Computed values

crystal & symmetry & case & functional & remark & volume [Å³/atom] \\
\hline
Ca2Ir3Si & R-3m & - & MACE-MPA-0 (machine-learned potential) & - & 17.5 \\
KRhCl6 & R-3 & - & SevenNet-0 (machine-learned potential) & doubtful: it relaxed to a cell whose proportions differ from the given one's by over 8% & 28.9 \\
SnPt3S4Se4 & P3m1 & at p = 0.5 GPa & r²SCAN+D3(BJ) & - & 20.7 \\
Mg3La4Ge & P4/mmm & - & PET-OMAD-S (machine-learned potential) & - & 28.6 \\